Calculated properties

* NH₃-assisted hydrolysis of the Si–Si bond in the silicon cluster model SiH₂(SiH₃)-SiH₃ in aqueous solution, 3 further explicit waters, etchant at 1 mol/L, associative path: DLPNO-CCSD(T)/CBS//B3LYP-D4 plus ωB97M-V/SMD solvation (remark: this method missed its lab check) ΔG(separated reactants → product complex) at 25 °C -30.9 kJ/mol
* monoclinic HfO2(010) between Pt(111) electrodes, Pt atom (bonded to 9 Pt at 2.72 to 2.94 Å; in the electrode's outer plane) in a stack: PBEsol ΔSCF on r²SCAN geometries (remark: atoms' shifts narrowly missed their lab check; one small model of the interface) Pt 4f core-level shift relative to the mean binding energy inside the electrode -0.49 eV, initial-state shift ΔE_B of the Pt 4f level relative to its mean in the interior of the electrode -0.64 eV, total minus initial-state Pt 4f core-level shift, both referenced to the mean line inside the electrode 0.15 eV
* adsorbate-free Ru(0001), C atom (in C6H5S; bonded to H and 2 C, and to Ru of the surface; C-C 1.43 to 1.44 Å, C-surface Ru 2.55 Å; one of 2 alike) of reacted PhSH (split into C6H5S (on Ru) and H (on Ru)), coverage 0.99 per nm²: PBEsol ΔSCF on r²SCAN+rVV10 geometries (remark: not checked against measurements; other products may be lower) core-level C 1s binding-energy shift (relative to C bonded to H and 2 C in gaseous PhSH, 1.39 and 1.39 Å from its heavy neighbours, after adding the adsorbate-free surface's work function) -0.40 eV
* gaseous CuMe: ωB97M-V//PBE0-D3(BJ) ground-state spin multiplicity 1
* amorphous In-Zn-O with In:Zn = 2:1, In atom (bonded to 5 O at 2.04 to 2.24 Å) (the lower in coupling of 2 such), defect-free, quenched sample 2: LAK on r²SCAN geometries (remark: such values missed their lab check, which had only other elements; a learned potential made the glass) C_Q(¹¹⁵In) 110 MHz
* amorphous Ni60Nb40, without spin: r2SCAN (remark: not checked against measurements; a learned potential made the glass) material density 8.90 g cm⁻³, density of states at the Fermi level 0.90 states/(eV atom)
* fluorinated rutile SnO2(110), with 4.7 terminal F and 4.7 bridging F per nm², after adsorbing 6.2 HF per nm², removal of one surface atom as H2O(g), 1.29 nm² cell: HSE06//r²SCAN+rVV10 (remark: not checked against measurements; a rebuilt layer, which a real surface needn't reach; an upper bound; sensitive to the slab's thickness) lowest-energy removal cost among the sites examined, any ligands taken off the surface 1.44 eV
* gas-phase ion-pair formation e⁻ + B(OMe)3 → B(OMe)2⁺ + OCH3⁻ + e⁻: B2GP-PLYP-D3(BJ)//ωB97X-D3(BJ) (remark: not checked against measurements) thermochemical threshold at 0 K 10.15 eV
* gas-phase reaction InMe2Cl → InMeCl + Me: PBE0-D3(BJ) (remark: not checked against measurements) bond dissociation enthalpy, ΔH_298 252.3 kJ/mol, entropy change of the reaction at 298 K and 1 bar 155 J/(mol K)
* the reactant complex of the gas-phase reaction MoH2Cp2 + HOSiH2OSiH2OH → MoH(OSiH2OSiH2OH)Cp2 + H2, singlet; second reactant: a molecular model of a pair of neighbouring silanols; surface modeled: silica: ωB97M-V//ωB97X-D3(BJ) (remark: not checked against measurements) 298 K enthalpy referenced to the isolated reactants -58.8 kJ/mol
* the reaction TiCp2* → Ti(cyclo[CCHCHCHCH])(Cp)* + H* on N/Ti-terminated TiN(100): rev-vdW-DF2 stretched C-H bond length in the TS geometry (bond breaking) 1.51 angstrom, ν_imag of the transition state (magnitude, slab frozen) 1220 cm^-1, net Bader charge of the adsorbate at the transition state 0.12 e, ΔZPE‡ (forward) -0.12 eV
* TaN [P6̄m2, #187], C at a vacancy trap on the N sublattice, C next to 6 Ta, including the vacancy's formation, C taken from diamond, removed N referred to the pure element: PBEsol on rescaled r²SCAN geometries (remark: not checked against measurements) heat of solution without zero-point correction 1.64 eV
* 4H-SiC(0001), with one H on each top Si atom, etch step (*C)3SiF + HF(g) → (*C)2SiF2 + *CH (HF breaking the Si-C back bond), 0.98 nm² cell: transition-state theory on RPBE//r²SCAN+rVV10 (remark: r2SCAN+rVV10 missed its lab check on barriers; on the hexagonally stacked one of this polytype's two terraces) log₁₀ of the barrier-crossing rate (s⁻¹ per free site) from the gas phase at 25 °C and 1 Torr -44.7, log₁₀ of the barrier-crossing rate (s⁻¹ per free site) from the gas phase at 250 °C and 1 Torr -24.5, log₁₀ of the barrier-crossing rate (s⁻¹ per free site) from the gas phase at 600 °C and 1 Torr -13.6
* gas-phase dissociative electron attachment e⁻ + C5Me5H → C10H15 (SMILES [CH2]C1=C(C)C(C)C(C)=C1C) + H⁻, parent molecule: pentamethylcyclopentadiene: ωB97M-V//ωB97X-D3(BJ) (remark: not checked against measurements) thermochemical threshold at 0 K 2.86 eV
* hydroxylated monoclinic HfO2(-111), with 2.3 terminal OH and 2.3 bridging OH per nm², surface O atom (bonded to H and Hf, and to Si of the adsorbate; donating an H bond to O; 0.1 Å below the adsorbate-free surface's top heavy atom) beside intact adsorbed Si2Cl6, coverage 0.76 per nm²: r²SCAN on r²SCAN+rVV10 geometries (remark: partly dissociated, with a bond stretched by over 18%; at best metastable, as a reacted form is lower) O Bader charge (ground state) -1.49 e, Bader charge of O with the core hole (hole charge included) -0.93 e
* bilayer of a-Al₂O₃ on top of a-In₃GaZn₂O₈, O atom (bonded to 1 H at 1.00 Å, 1 Zn at 2.11 Å and 2 In at 2.17 to 2.21 Å; bonded to the added H; 7.3 Å into the amorphous In3GaZn2O8 from the interface) at an O vacancy with added 2 H (charge +2; 6.0 Å into the amorphous In3GaZn2O8 from the interface) in a stack: HSE06 ΔSCF (remark: atoms' shifts narrowly missed their lab check; one small model of the interface; includes a wider rearrangement of the stack; the passivant doesn't stay bonded at the defect) O 1s binding energy shift with respect to the same atom without the defect 2.84 eV
* an O vacancy near the interface of amorphous Al2O3 on amorphous InGaZnO4, 4.2 Å into the amorphous Al2O3 from interface 2, at a site bonded to 3 Al, Fermi level at the VBM of amorphous InGaZnO4, against O2 molecules: HISS (remark: one site in one model; not converged with the cell's size; a lower structure may be missing; not checked against measurements) formation energy, charge state +2 -3.93 eV
* underdense amorphous InGaZnO₄ of density 5.24 g/cm³, In atom (neighbours O at 2.00, 2.04, 2.13 and 2.15 Å; nearest metal Ga at 3.07 Å; 5.13 Å from the defect) at an O vacancy (charge +1; the missing O was bonded to 1 In and 2 Zn; nearest metals Zn at 2.1 Å, Zn at 2.2 Å, In at 2.2 Å, Zn at 3.5 Å and In at 5.0 Å): HSE06 on r²SCAN geometries (remark: a learned potential made the glass; this form is never the stable one in HSE06) s-projected atomic spin population (PAW sphere) 0.004 electrons, p contribution to the atom's net spin in its projector augmented-wave (PAW) sphere 0.000 electrons, d-projected spin population within the atomic PAW sphere 0.001 electrons
* a-In–Ga–Zn–O with cation ratio In:Ga:Zn = 5:1:6, O atom (bonded to 2 In and 2 Zn; 2.68 Å from the defect) at interstitial H (charge -1; as H on metal; nearest metals In at 2.1 Å, In at 2.2 Å, In at 2.2 Å, In at 2.9 Å and Zn at 2.9 Å): r2SCAN (remark: such values missed their lab check; a learned potential made the glass; usually not the lowest form at this charge) ¹⁷O quadrupole coupling C_Q (eQV_zz/h) 3.06 MHz, electric field gradient asymmetry parameter 0.70
* a-In–Ga–Zn–O with cation ratio In:Ga:Zn = 3:1:1, In atom (bonded to 5 O; 3.15 Å from the defect) at an O vacancy holding two H (charge 0; as two H on metals; the missing O was bonded to 3 In and 1 Ga; nearest metals Ga at 1.8 Å, In at 2.3 Å, In at 2.7 Å, In at 2.7 Å and In at 3.4 Å): LAK on r²SCAN geometries (remark: such values missed their lab check, which had only other elements; a learned potential made the glass) C_Q(¹¹⁵In) -187 MHz
* α-cristobalite SiO₂(101) with 4.9 single Si-OH groups per nm², reaction O-AlMe2* → O-Al(CH2)* + CH4 (hydrogen transfer between ligands; following O-H* + AlMe3 → O-AlMe2* + CH4; the grafted Al is bonded to one O and one OH of the surface), 1.63 nm² cell: ωB97M-V//r²SCAN+rVV10 (remark: not checked against measurements; other bonds change too) reaction energy to the separated products -0.84 eV, energy of reaction to the adsorbed products (desorption not included) -0.99 eV, energy needed to release the adsorbed product into the gas phase 0.14 eV
* an isolated pair of neutral Cu and La atoms, lowest electronic state found: scalar-relativistic r²SCAN highest occupied molecular orbital energy at a separation of 1.3 Å -3.57 eV, highest occupied molecular orbital energy at a separation of 1.4 Å -3.53 eV, highest occupied molecular orbital energy at a separation of 1.5 Å -3.46 eV, highest occupied molecular orbital energy at a separation of 1.6 Å -3.35 eV, highest occupied molecular orbital energy at a separation of 1.8 Å -3.10 eV, highest occupied molecular orbital energy at a separation of 2 Å -2.88 eV
* gaseous SF4Cl, name: chlorotetrafluorosulfur: CCSD(T)//ωB97X-D3(BJ) (remark: not checked against measurements) ionization energy without geometry relaxation 10.83 eV, electron affinity (vertical) 3.07 eV, E(neutral) − E(anion) at the anion's equilibrium geometry 4.91 eV
* surface step CuH* + H* → Cu* + H₂* on the Cu(111) surface: harmonic transition-state theory on optB88-vdW//rev-vdW-DF2 (remark: the same calculation in rev-vdW-DF2 missed its lab check on barriers) 200 °C forward rate constant per site at unit coverages, log10(k/s⁻¹) 6.3, 300 °C forward rate constant per site at unit coverages, log10(k/s⁻¹) 7.6, 400 °C forward rate constant per site at unit coverages, log10(k/s⁻¹) 8.5, log10 of the reverse reaction rate per site in s⁻¹ at unit coverages and 300 °C 4.3